Calculated properties

formula	space group	case	theory	result
delafossite AgLuO2	-	-	HSE06	calculated band gap 3.52 eV
Sc2RuOs	Fm-3m	-	r2SCAN	integrated solar absorptance A_sol of an optically flat surface 37 %; −Re(ε)/Im(ε) at a wavelength of 633 nm 0.00; reflectivity at 633 nm 31 %; visible light transmittance of a film 10 nm thick 36 %; polarization contrast in reflectance at 633 nm 0 points; ωp,mid/ωp,max (principal values) 1
KAgO	#139	carriers: holes	PBEsol, with HSE06's band energies	μh (best axis, full matrix elements) 2 cm²/(V s); in-plane hole mobility (ab plane of a tetragonal, trigonal or hexagonal crystal) 2 cm²/(V s); c-axis hole mobility (tetragonal, trigonal or hexagonal crystal) 2 cm²/(V s); p-type weighted mobility μp(md*/m0)^(3/2) 27 cm²/(V s); hole momentum relaxation time 4 fs; absolute value of the Seebeck coefficient S at p = 10¹⁸ cm⁻³ (p-type, same model) 700 μV K⁻¹
LuInGa2O6	#157	-	DD-r²SCANH with spin-orbit coupling	smallest vertical gap relative to the band gap Eg, both from DD-r2SCANH 0.00 eV